DFT results

Ta₂W₂Se₅Te₃ (space group P3m1), biaxial ε∥ = -0.75%, (0001) plane; GGA-PBEsol (remark: doubtful: the average over energy may be far from the value at the Fermi level itself, and can even change the other way); mean density of states in a window of roughly ±0.4 eV centred on EF: 0.436 states/eV per atom
HfZrN2 (space group P3m1); r²SCAN; mean density of states in a window of roughly ±0.4 eV centred on EF: 0.308 states/eV per atom
Zr₂TiN₃ (space group P2₁/m), biaxial ε∥ = -1%, (010) plane; GGA-PBEsol; mean density of states in a window of roughly ±0.4 eV centred on EF: 0.353 states/eV per atom; strain energy Es: 3.923 meV per atom; average of the two in-plane principal stresses (tension taken as positive): -5.565 GPa
Ti₃Nb₂VN₆ (space group Amm2), biaxial ε∥ = +3%, (001) plane; r²SCAN; mean density of states in a window of roughly ±0.4 eV centred on EF: 0.462 states/eV per atom; strain energy Es: 33.93 meV per atom; average of the two in-plane principal stresses (tension taken as positive): 17.86 GPa
Hf₄AlN₃ (space group P6₃/mmc); GGA-PBEsol; mean density of states in a window of roughly ±0.4 eV centred on EF: 0.230 states/eV per atom
Cu₂NiTe₃ (space group P-6m2); r²SCAN (remark: doubtful); mean density of states in a window of roughly ±0.4 eV centred on EF: 0.603 states/eV per atom; spin polarization ratio near the Fermi energy: -25.53 %
AuAg9In2 (space group Cmmm), at 6 GPa; r²SCAN+rVV10; mean density of states in a window of roughly ±0.4 eV centred on EF: 0.271 states/eV per atom
In₆GaTe₆Se (space group R3m), (0001) in-plane biaxial strain of +2%, no out-of-plane cell relaxation; GGA-PBEsol; mean density of states in a window of roughly ±0.4 eV centred on EF: 0.419 states/eV per atom; average of the two in-plane principal stresses (tension taken as positive): 1.973 GPa
Ru₁₁Ni (space group P-6m2); GGA-PBEsol; mean density of states in a window of roughly ±0.4 eV centred on EF: 0.871 states/eV per atom
Mn₆Pt₅Cu (space group Pmmm), (010) in-plane biaxial strain of -2.4%, no out-of-plane cell relaxation; GGA-PBE; mean density of states in a window of roughly ±0.4 eV centred on EF: 0.653 states/eV per atom; spin polarization ratio near the Fermi energy: -16.30 %; max. atomic spin moment ms: 3.709 μB; strain energy Es: 20.27 meV per atom
La₅Sn₃ (space group P6₃/mcm); SCAN; mean density of states in a window of roughly ±0.4 eV centred on EF: 0.928 states/eV per atom
TaNbC₂ (space group Cm), ε_[001] = -1%, uniaxial; r²SCAN; mean density of states in a window of roughly ±0.4 eV centred on EF: 0.314 states/eV per atom
CuCdZn₄O₆ (space group Cm); r²SCAN; mean density of states in a window of roughly ±0.4 eV centred on EF: 0.171 states/eV per atom; spin polarization ratio near the Fermi energy: -91.83 %; max. atomic spin moment ms: 0.632 μB
trimolybdenum phosphide (space group I-42m), biaxial ε∥ = -3.6%, (001) plane; r²SCAN; mean density of states in a window of roughly ±0.4 eV centred on EF: 0.647 states/eV per atom; strain energy Es: 56.55 meV per atom; average of the two in-plane principal stresses (tension taken as positive): -17.65 GPa
mu-Nb₆Fe₇, biaxial ε∥ = +2%, (0001) plane; GGA-PBEsol; mean density of states in a window of roughly ±0.4 eV centred on EF: 1.188 states/eV per atom; spin polarization ratio near the Fermi energy: -7.39 %; max. atomic spin moment ms: 1.835 μB
CoNi₃Si₈ (space group Cmmm), biaxial ε∥ = +1%, (001) plane; GGA-PBEsol; mean density of states in a window of roughly ±0.4 eV centred on EF: 0.207 states/eV per atom; strain energy Es: 2.494 meV per atom; average of the two in-plane principal stresses (tension taken as positive): 3.102 GPa
WMoTe₄ (space group P2₁/m), (001) in-plane biaxial strain of +1.6%, no out-of-plane cell relaxation; GGA-PBEsol; mean density of states in a window of roughly ±0.4 eV centred on EF: 0.351 states/eV per atom
HfTi₂N₃ (space group C2/m); GGA-PBEsol; mean density of states in a window of roughly ±0.4 eV centred on EF: 0.381 states/eV per atom
VAsCl (space group Amm2), (100) in-plane biaxial strain of -4.5%, no out-of-plane cell relaxation; vdW-DF (remark: doubtful: the cell may not be fully relaxed); mean density of states in a window of roughly ±0.4 eV centred on EF: 0.615 states/eV per atom; max. atomic spin moment ms: 1.098 μB
TaCr₅N₆ (space group P-6m2); r²SCAN; mean density of states in a window of roughly ±0.4 eV centred on EF: 0.671 states/eV per atom
HfTa₄W₂C₇ (space group R3m), biaxial ε∥ = -0.75%, (0001) plane; GGA-PBEsol; mean density of states in a window of roughly ±0.4 eV centred on EF: 0.328 states/eV per atom; strain energy Es: 2.288 meV per atom; average of the two in-plane principal stresses (tension taken as positive): -4.463 GPa
Au₉HgSn₂ (space group C2), (001) in-plane biaxial strain of +3%, no out-of-plane cell relaxation; LDA; mean density of states in a window of roughly ±0.4 eV centred on EF: 0.305 states/eV per atom
PtSSe (space group P3m1), P3m1-type order, 40% pairs of dissimilar atoms; rev-vdW-DF2 (remark: doubtful: it relaxed to a cell whose proportions differ from the given one's by over 8%); mean density of states in a window of roughly ±0.4 eV centred on EF: 0.168 states/eV per atom; total energy with respect to the P3m1 configuration with 60% unlike-atom pairs: 2.462 meV per atom
Ti₂TaRh₆Pt₃ (space group Pmm2); GGA-PBE; mean density of states in a window of roughly ±0.4 eV centred on EF: 0.579 states/eV per atom
Bi₃Te₂O (space group P-3m1); r²SCAN+D3(BJ)-ATM; mean density of states in a window of roughly ±0.4 eV centred on EF: 0.332 states/eV per atom
tantalum diboride (space group P6₃/mmc); LDA (VWN) (remark: doubtful); mean density of states in a window of roughly ±0.4 eV centred on EF: 0.096 states/eV per atom
TiNb₃C₂N₂ (space group P3m1), biaxial ε∥ = +1%, (0001) plane; r²SCAN; mean density of states in a window of roughly ±0.4 eV centred on EF: 0.480 states/eV per atom; strain energy Es: 4.299 meV per atom; average of the two in-plane principal stresses (tension taken as positive): 6.366 GPa
CuO (space group P63/mmc), at 1 GPa; LDA (remark: doubtful); mean density of states in a window of roughly ±0.4 eV centred on EF: 0.903 states/eV per atom
ferric orthophosphate-II; GGA-PBEsol (remark: doubtful: the average over energy may be far from the value at the Fermi level itself, and can even change the other way); mean density of states in a window of roughly ±0.4 eV centred on EF: 0.186 states/eV per atom; spin polarization ratio near the Fermi energy: -14.32 %
Pb₃H₅Br (space group Cmc2₁), at a pressure of 4.5 GPa; SCAN; mean density of states in a window of roughly ±0.4 eV centred on EF: 0.089 states/eV per atom
PbGe2SnTe5 (space group P3m1), P3m1 order with 20% unlike pairs; GGA-PBE; mean density of states in a window of roughly ±0.4 eV centred on EF: 0.474 states/eV per atom
Lu₂Bi₂AsCl (space group P3m1), at a pressure of 3 GPa; PBE+D3(BJ); mean density of states in a window of roughly ±0.4 eV centred on EF: 0.628 states/eV per atom